DFT results

crystal; case; theory; remark; result
gaseous BCl2(NH3); name: amminedichloroboron; ωB97M-V without VV10//ωB97X-D3(BJ); not checked against measurements; mean static electronic polarizability volume α′ 9.51 Å^3
cyclo[CCHCHCHCHCH] surface species on cobalt (0001); -; r²SCAN+rVV10//rev-vdW-DF2; the same calculation in rev-vdW-DF2 missed its lab check; ΔE_form (ref. CH4(g) and H2(g)) 6.74 eV